{"formula": "KWO3", "sg": "P63/mmc", "xc": "r2SCAN meta-GGA", "ρ [g/cm^3]": 6.94, "energy above the convex hull of competing phases [meV/atom]": 57, "E_coh [eV atom⁻¹]": 5.74, "total DOS at the Fermi energy [per eV per atom]": 0.18}
{"formula": "Na2GaIO6", "sg": "R3", "xc": "r2SCAN meta-GGA", "ρ [g/cm^3]": 4.65, "E_coh [eV atom⁻¹]": 3.70}
{"formula": "Mg4Se3S", "sg": "Pm-3m", "xc": "r2SCAN+rVV10", "ρ [g/cm^3]": 3.88, "energy above the convex hull of competing phases [meV/atom]": 16, "E_coh [eV atom⁻¹]": 3.82}
{"formula": "Sc2TcSi2", "sg": "P4/mbm", "xc": "r2SCAN meta-GGA", "ρ [g/cm^3]": 4.87, "energy above the convex hull of competing phases [meV/atom]": 2, "E_coh [eV atom⁻¹]": 5.55, "total DOS at the Fermi energy [per eV per atom]": 0.46}
{"formula": "MnCoSi4", "sg": "P4/mmm", "xc": "r2SCAN meta-GGA", "ρ [g/cm^3]": 5.04, "energy above the convex hull of competing phases [meV/atom]": 69, "E_coh [eV atom⁻¹]": 4.69, "total DOS at the Fermi energy [per eV per atom]": 0.19}
{"formula": "stannite CuZn2GaS4", "xc": "r2SCAN meta-GGA", "ρ [g/cm^3]": 4.27, "energy above the convex hull of competing phases [meV/atom]": 3, "E_coh [eV atom⁻¹]": 3.53}
{"formula": "LiCa2LaSeS3", "sg": "Pnma", "xc": "r2SCAN meta-GGA", "ρ [g/cm^3]": 3.43, "energy above the convex hull of competing phases [meV/atom]": 42, "E_coh [eV atom⁻¹]": 4.86}
{"formula": "CaBPO5", "sg": "P3121", "xc": "r2SCAN meta-GGA", "ρ [g/cm^3]": 3.16, "energy above the convex hull of competing phases [meV/atom]": -7, "E_coh [eV atom⁻¹]": 6.10, "expt.": "density = 3.15 g/cm³ (trigonal, X-ray density)"}
{"formula": "TaNiB2", "sg": "I41/amd", "xc": "r2SCAN meta-GGA", "ρ [g/cm^3]": 11.51, "energy above the convex hull of competing phases [meV/atom]": 39, "E_coh [eV atom⁻¹]": 6.88, "total DOS at the Fermi energy [per eV per atom]": 0.28, "expt.": "TaNiB2 (phase not stated): density = 10.1 g/cm³"}
{"formula": "Rh2Ir7HgSn8Bi2", "sg": "R-3m", "xc": "r2SCAN meta-GGA", "ρ [g/cm^3]": 12.46, "energy above the convex hull of competing phases [meV/atom]": 37, "E_coh [eV atom⁻¹]": 4.82, "total DOS at the Fermi energy [per eV per atom]": 0.40}
{"formula": "TlBi15O8F32", "sg": "P1", "xc": "r2SCAN+rVV10", "ρ [g/cm^3]": 8.81, "energy above the convex hull of competing phases [meV/atom]": 16, "E_coh [eV atom⁻¹]": 3.99}
{"formula": "Rb2Ba2Mn3TeO12", "sg": "P-3m1", "xc": "r2SCAN+U", "ρ [g/cm^3]": 5.21, "energy above the convex hull of competing phases [meV/atom]": 48}